Computed values

35-nm-thick silicon with 2×10²⁰ As atoms/cm³ on a wafer with 1×10¹⁸ B atoms/cm³ following heat treatment at 1000 °C for 3 s
functional: VASP (r2SCAN) with the Fermi model
junction shift due to drive-in: 6.30 nm
Rsh: 318 Ω/sq
junction steepness: 0.899 nm/decade
activated dopant concentration at the surface: 8.14 10¹⁹ cm⁻³